- Ir2SnS5 [P2/m]: r2SCAN+rVV10 energy of formation -0.56 eV/atom
- IrBi6O12 [R-3]: r2SCAN energy of formation -1.18 eV/atom
- BaGe0.875Si0.125O3 [P2_12_12_1], substitutionally disordered alloy: r2SCAN energy of formation -2.58 eV/atom
- Ba2BS6 [P21/c]: r2SCAN+rVV10 energy of formation -1.32 eV/atom